Simulation summary

La2Sc [I4/mmm] / r2SCAN / ρλ figure of merit for c-axis transport: 17.76 10⁻¹⁶ Ω m²